- CH$_3$ adsorbed on ethylbenzene-precovered Ru(10-15) (1.8 PhEt/nm²), 1.69 nm² cell, PhEt: ethylbenzene: r2SCAN+rVV10//rev-vdW-DF2 (remark: the same calculation in rev-vdW-DF2 missed its lab check on clean surfaces; the clean surface's cell may differ in width) adsorption energy difference from the bare surface (positive if weaker) 0.17 eV